Simulation summary

Within DFT-r2SCAN, an O atom (neighbours Ga at 1.82 Å (which has 4 O), Zn at 1.92 Å (4 O), In at 2.14 Å (6 O); 3.97 Å from the defect) at interstitial H (charge -1; as H on metal; nearest metals Zn at 1.7 Å, In at 1.8 Å, Zn at 2.9 Å, In at 3.2 Å and Ga at 3.3 Å) in low-density a-InGaZnO4 (ρ = 4.75 g/cm³) (remark: such values missed their lab check; a learned potential made the glass; usually not the lowest form at this charge) is found to have a ¹⁷O QCC (C_Q) of 5.21 MHz and an asymmetry parameter of the nuclear quadrupole interaction of 0.26.
An O atom (bonded to 1 In and 2 Ga; 2.75 Å from the defect) at an O vacancy (charge +2; the missing O was bonded to 1 In and 2 Ga; nearest metals Ga at 2.3 Å, Ga at 2.4 Å, In at 2.4 Å, Ga at 3.1 Å and Ga at 3.1 Å) in amorphous In-Ga oxide (In:Ga = 2:1) was studied in HSE06 on r²SCAN geometries (remark: such values missed their lab check; a learned potential made the glass; the structure isn't a minimum in HSE06; includes a lasting rearrangement of the glass), where its ¹⁷O QCC (C_Q) equals 6.38 MHz.
An O atom (bonded to 2 Ga and 1 Zn at 1.81 to 1.88 Å) in amorphous In-Ga-Zn oxide (In:Ga:Zn = 1:4:1) (defect-free, quenched sample 1) was studied in LAK on r²SCAN geometries (remark: such values missed their lab check; a learned potential made the glass), where its ¹⁷O QCC (C_Q) equals 4.44 MHz.
Within LAK on r²SCAN geometries, an O atom (bonded to 1 In and 2 Ga; 1.80 Å from the defect) at interstitial H (charge +1; as a hydroxyl; nearest metals In at 2.6 Å, Ga at 2.6 Å, In at 2.6 Å, Ga at 2.6 Å and In at 2.9 Å) in amorphous indium gallium zinc oxide with an atomic ratio of In:Ga:Zn = 2:1:1 (remark: such values missed their lab check; a learned potential made the glass; includes a lasting rearrangement of the glass) is found to have a ¹⁷O QCC (C_Q) of 4.10 MHz.
Within HSE06 on r²SCAN geometries, an O atom (bonded to 1 Ga and 3 Zn; to 1 Ga and 2 Zn without the defect; 3.77 Å from the defect) at an O vacancy (charge 0; the missing O was bonded to 1 Ga and 3 Zn; nearest metals Zn at 1.4 Å, Ga at 1.6 Å, Zn at 2.0 Å, Zn at 2.0 Å and Ga at 3.1 Å) in amorphous indium gallium zinc oxide with an atomic ratio of In:Ga:Zn = 1:3:2 (remark: such values missed their lab check; a learned potential made the glass) is found to have a ¹⁷O QCC (C_Q) of -4.10 MHz.
Within LAK on r²SCAN geometries, an O atom (bonded to 1 Ga and 3 Zn at 1.88 to 2.18 Å) in amorphous indium gallium zinc oxide with an atomic ratio of In:Ga:Zn = 5:1:6 (defect-free, quenched sample 1) (remark: such values missed their lab check; a learned potential made the glass) is found to have a ¹⁷O QCC (C_Q) of -3.16 MHz.
Within DFT-r2SCAN, an O atom (bonded to 3 Ga; 1.68 Å from the defect) at an O vacancy (charge +2; the missing O was bonded to 3 Ga; nearest metals Ga at 2.0 Å, Ga at 2.1 Å, Ga at 2.7 Å, Ga at 3.0 Å and Ga at 3.0 Å) in amorphous Ga2O3 (remark: such values missed their lab check; a learned potential made the glass; the sign means little, as η is near 1) is found to have a ¹⁷O QCC (C_Q) of -4.90 MHz and an asymmetry parameter of the nuclear quadrupole interaction of 0.93.
Within HSE06 on r²SCAN geometries, an O atom (bonded to 4 Zn at 1.98 to 2.10 Å) in amorphous oxide of In and Zn in the atomic ratio 1:3 (defect-free, quenched sample 2) (remark: such values missed their lab check; a learned potential made the glass) is found to have a ¹⁷O QCC (C_Q) of 5.36 MHz.
Within HSE06 on r²SCAN geometries, an O atom (bonded to 4 In; 2.75 Å from the defect) at interstitial H (charge +1; as a hydroxyl; nearest metals Ga at 2.4 Å, In at 2.6 Å, In at 2.9 Å, In at 3.1 Å and In at 3.3 Å) in amorphous indium gallium zinc oxide with an atomic ratio of In:Ga:Zn = 10:1:1 (remark: such values missed their lab check; a learned potential made the glass; includes a lasting rearrangement of the glass) is found to have a ¹⁷O QCC (C_Q) of 1.03 MHz.
Within HSE06 on r²SCAN geometries, an O atom (bonded to 2 In and 1 Zn; to 3 In and 1 Zn without the defect; 2.73 Å from the defect) at an O vacancy holding one H (charge -1; as H on metal; the missing O was bonded to 3 In; nearest metals In at 1.5 Å, In at 2.2 Å, Ga at 2.5 Å, In at 2.7 Å and In at 3.5 Å) in amorphous indium gallium zinc oxide with an atomic ratio of In:Ga:Zn = 3:1:2 (remark: such values missed their lab check; a learned potential made the glass; it may ionize in a larger cell; metals trap two of the electrons, and in HSE06 such forms are almost never as stable as charge +1; includes a lasting rearrangement of the glass) is found to have a ¹⁷O QCC (C_Q) of 1.59 MHz.
An O atom (bonded to 3 Ga at 1.84 to 2.07 Å) in amorphous indium gallium zinc oxide with an atomic ratio of In:Ga:Zn = 2:2:1 (defect-free, quenched sample 7) was studied in HSE06 on r²SCAN geometries (remark: such values missed their lab check; a learned potential made the glass), where its ¹⁷O QCC (C_Q) equals 3.39 MHz.
Within DFT-r2SCAN, an O atom (bonded to 1 In and 2 Zn; to 2 In and 2 Zn without the defect; 3.82 Å from the defect) at an O vacancy holding two H (charge +2; as one H on metal and a hydroxyl; the missing O was bonded to 2 In and 2 Zn; nearest metals Zn at 2.0 Å, In at 2.1 Å, In at 2.6 Å, Zn at 3.0 Å and Zn at 3.0 Å) in amorphous oxide of In and Zn in the atomic ratio 1:2 (remark: such values missed their lab check; a learned potential made the glass) is found to have a ¹⁷O QCC (C_Q) of 2.45 MHz and an asymmetry parameter of the nuclear quadrupole interaction of 0.18.
An O atom (bonded to 4 Zn; to 5 Zn without the defect; 2.54 Å from the defect) at an O vacancy holding one H (charge +1; as H on metal; the missing O was bonded to 4 Zn; nearest metals Zn at 2.0 Å, Zn at 2.1 Å, Zn at 2.2 Å, Zn at 2.6 Å and Zn at 3.6 Å) in amorphous In-Zn oxide (In:Zn = 1:5) was studied in HSE06 on r²SCAN geometries (remark: such values missed their lab check; a learned potential made the glass; includes a lasting rearrangement of the glass), where its ¹⁷O QCC (C_Q) equals 6.20 MHz.
An O atom (bonded to 1 Ga and 2 Zn; 3.42 Å from the defect) at interstitial H (charge +1; as a hydroxyl; nearest metals Zn at 2.5 Å, Zn at 2.7 Å, Zn at 2.8 Å, Ga at 2.8 Å and Ga at 3.1 Å) in amorphous oxide of Ga and Zn in the atomic ratio 1:2 was studied in LAK on r²SCAN geometries (remark: such values missed their lab check; a learned potential made the glass; includes a lasting rearrangement of the glass), where its ¹⁷O QCC (C_Q) equals 4.78 MHz.
Within LAK on r²SCAN geometries, an O atom (bonded to 1 In and 3 Zn at 1.92 to 2.28 Å) in amorphous indium gallium zinc oxide with an atomic ratio of In:Ga:Zn = 1:1:2 (defect-free, quenched sample 2) (remark: such values missed their lab check; a learned potential made the glass) is found to have a ¹⁷O QCC (C_Q) of -1.62 MHz.
An O atom (bonded to 4 In; 3.26 Å from the defect) at interstitial H (charge +1; as a hydroxyl; nearest metals In at 2.5 Å, In at 2.5 Å, In at 2.6 Å, In at 2.7 Å and In at 2.8 Å) in amorphous In2O3 was studied in HSE06 on r²SCAN geometries (remark: such values missed their lab check; a learned potential made the glass), where its ¹⁷O QCC (C_Q) equals 2.14 MHz.